Task: estimate the r2SCAN+rVV10 result for a Pt atom (bonded to 4 C, and to Si of the surface) of intact adsorbed Pt(MeCp)Me3 on bare Si(100), with buckled dimers (p(2×2)) (coverage 0.85 per nm²) (remark: partly dissociated, with a bond stretched by over 18%; at best metastable, as a reacted form is lower).
Answer: smallest bond length d(Pt–C) 2.03 Å, d_max(Pt–C) 2.44 Å, interatomic distance of the Pt-Si bond (adsorbate to substrate) 2.45 Å and z − z(top heavy atom of the adsorbate-free surface) 2.3 Å

Task: estimate the r2SCAN+rVV10 result for a Pt atom (bonded to 3 C, and to 3 Mo of the surface) of intact adsorbed Pt(MeCp)Me3 on Mo(110) (clean surface) (at a coverage of 0.89/nm²) (remark: partly dissociated, with a bond stretched by over 18%).
Answer: smallest bond length d(Pt–C) 2.10 Å, d_max(Pt–C) 2.12 Å, shortest adsorbate–surface Pt–Mo distance 2.66 Å, maximum bond length r_max(Pt–Mo_surf) 2.70 Å and z − z(top heavy atom of the adsorbate-free surface) 2.1 Å

Q: What does r2SCAN+rVV10 give for a Pt atom (bonded to 3 C, and to 2 Al and 2 Ru of the surface) of intact adsorbed Pt(MeCp)Me3 on clean RuAl(110) slab (at a coverage of 1.00/nm²) (remark: partly dissociated, with a bond stretched by over 18%; at best metastable, as a reacted form is lower)?
A: The smallest bond length d(Pt–C) is 2.09 Å, the d_max(Pt–C) is 2.11 Å, the shortest adsorbate–surface Pt–Al distance is 2.36 Å, the maximum bond length r_max(Pt–Al_surf) is 2.95 Å, the shortest adsorbate–surface Pt–Ru distance is 2.79 Å and the maximum bond length r_max(Pt–Ru_surf) is 2.87 Å.